(001) Co4Ni surface in Immm, 12.2 Å film
functional: HSE06
work function: 4.13 eV

Hf4Zr3N8 in C2/m, W_Zr (site 2 of 2), 1 in 6
functional: r2SCAN+D3(BJ)
remark: doubtful: it includes the strain energy of another functional's geometry
substitutional energy: 4.08 eV

Sc3Zn4Al2 in C2/m
functional: r2SCAN+D3(BJ)-ATM
electronic DOS in a window of about ±0.2 eV centered on the Fermi energy: 0.617 states/eV per atom

LiNbO3-type LiReO3
functional: PET-OMat-S (machine-learned potential)
V/N: 10.3 Å³/atom